{"compound": "HfTi2N3", "space_group": "I4/mmm", "system": "(110) surface, 6.5 Å film", "method": "PBEsol", "vacuum work function [eV]": 2.65}
{"compound": "Na2Pt", "space_group": "P63/mmc", "system": "(10-10) surface, 16.9 Å film", "method": "rev-vdW-DF2", "vacuum work function [eV]": 2.60}
{"compound": "monoclinic Ge2Si4W3", "space_group": "C2/m, No. 12", "system": "(100) surface plane, 6.0-Å-thick slab", "method": "RPBE", "vacuum work function [eV]": 4.73}
{"compound": "rhombohedral Sb", "space_group": "R-3m, No. 166", "system": "(0001) surface plane, 11.1-Å-thick slab", "method": "PBEsol", "remark": "doubtful", "vacuum work function [eV]": 4.45, "experiment": "Sb (R-3m): work function = 4.55 eV (polycrystal, preferred literature value)"}
{"compound": "orthorhombic Mo3TaW2", "space_group": "Cmm2, No. 35", "system": "(010) surface plane, 4.5-Å-thick slab", "method": "PBEsol", "vacuum work function [eV]": 4.66}
{"compound": "HfSeTe", "system": "I substituting for Te in a sheet, 14.3% I", "method": "PBEsol", "remark": "doubtful", "vacuum work function [eV]": 4.52}
{"compound": "Pd2LiBi", "space_group": "P4/mmm", "system": "(110) surface, 7.2 Å film", "method": "PBEsol", "vacuum work function [eV]": 4.31}
{"compound": "orthorhombic Si2VZr", "space_group": "Pmn21, No. 31", "system": "(100) surface plane, 7.3-Å-thick slab", "method": "WC", "vacuum work function [eV]": 3.99}
{"compound": "hexagonal HfZr", "space_group": "P-6m2, No. 187", "system": "(11-20) surface plane, 6.4-Å-thick slab", "method": "LDA", "vacuum work function [eV]": 2.84}
{"compound": "LiFeAs", "space_group": "P4/nmm", "system": "(100) surface, 5.6 Å film", "method": "PBEsol", "remark": "doubtful", "vacuum work function [eV]": 4.17}
{"compound": "ZrNi", "system": "(010) film, about 15 Å thick", "method": "PBE", "vacuum work function [eV]": 3.58}
{"compound": "Zr2Au", "space_group": "I4/mmm", "system": "(100) surface, 8.3 Å film", "method": "rev-vdW-DF2", "vacuum work function [eV]": 3.70}
{"compound": "cubic AsLi3", "space_group": "Pm-3m, No. 221", "system": "(111) surface plane, 6.8-Å-thick slab", "method": "LDA", "vacuum work function [eV]": 4.00}
{"compound": "Ag3Sn", "system": "(100)-oriented slab, around 7 angstroms thick, outermost silver swapped out for palladium", "method": "PBEsol", "vacuum work function [eV]": 4.62}
{"compound": "hcp Cu", "system": "(0001) surface plane, 16.5-Å-thick slab", "method": "MS2", "vacuum work function [eV]": 4.90, "experiment": "Cu (phase not stated): work function = 4.59 eV (one particular crystal face)"}
{"compound": "L12 MnPt3", "system": "(111) surface plane, 20.1-Å-thick slab", "method": "PBEsol", "vacuum work function [eV]": 5.33}
{"compound": "monoclinic Co3NiO6Pd2", "space_group": "C2/m, No. 12", "system": "(100) surface plane, 21.4-Å-thick slab", "method": "optB86b-vdW", "vacuum work function [eV]": 5.30}
{"compound": "orthorhombic As", "space_group": "Cmce, No. 64", "system": "2D sheet, 3 layers thick", "method": "LDA", "remark": "doubtful", "vacuum work function [eV]": 4.28, "experiment": "As (R-3m): work function = 4.72 eV (photoelectric)"}
{"compound": "tetragonal NbTe4", "space_group": "P4/mcc, No. 124", "system": "(110) surface plane, 9.2-Å-thick slab", "method": "PBE", "vacuum work function [eV]": 3.92}
{"compound": "trigonal CuPtSn2", "space_group": "P-3m1, No. 164", "system": "(11-20) surface plane, 4.1-Å-thick slab", "method": "PBE", "vacuum work function [eV]": 4.12}
{"compound": "tetragonal Al3Ru2", "space_group": "I4/mmm, No. 139", "system": "(001) surface plane, 21.4-Å-thick slab", "method": "PBE", "vacuum work function [eV]": 3.35}
{"compound": "cubic GeMo", "space_group": "P213, No. 198", "system": "(001) surface plane, 9.9-Å-thick slab", "method": "PBE", "vacuum work function [eV]": 4.03}
{"compound": "half-Heusler FeSbTa", "space_group": "F-43m, No. 216", "system": "(110) surface plane, 6.3-Å-thick slab", "method": "SCAN", "remark": "doubtful", "vacuum work function [eV]": 4.24}
{"compound": "tetragonal CoFe2Ni", "space_group": "P4/mmm, No. 123", "system": "(110) surface plane, 6.8-Å-thick slab", "method": "LDA", "vacuum work function [eV]": 5.13}
{"compound": "LiAg2", "space_group": "P-3m1", "system": "(0001) surface, 13.7 Å film", "method": "optB88-vdW", "vacuum work function [eV]": 4.30}
{"compound": "B4Fe", "system": "(010)-oriented slab, around 8 angstroms thick, outermost boron swapped out for gallium", "method": "PBE", "vacuum work function [eV]": 4.51}
{"compound": "tetragonal Fe2Si2Zr", "space_group": "I4/mmm, No. 139", "system": "(100) surface plane, 7.6-Å-thick slab", "method": "PBEsol", "remark": "doubtful", "vacuum work function [eV]": 4.76}
{"compound": "orthorhombic Cu4NbTi", "space_group": "Amm2, No. 38", "system": "(110) surface plane, 7.7-Å-thick slab", "method": "r2SCAN", "vacuum work function [eV]": 3.80}
{"compound": "orthorhombic As2Fe2LiZn", "space_group": "Pmma, No. 51", "system": "(110) surface plane, 5.8-Å-thick slab", "method": "rVV10", "remark": "doubtful", "vacuum work function [eV]": 4.62}
{"compound": "WGeSi", "space_group": "I4mm", "system": "(110) surface, 6.9 Å film", "method": "rev-vdW-DF2", "vacuum work function [eV]": 4.52}
{"compound": "In2SbBi", "space_group": "P4mm", "system": "sheet, 1 layer", "method": "r2SCAN", "vacuum work function [eV]": 4.81}
{"compound": "tetragonal AuCoMn2", "space_group": "P4/mmm, No. 123", "system": "(110) surface plane, 4.2-Å-thick slab", "method": "PBE", "remark": "not the ground state", "vacuum work function [eV]": 4.51}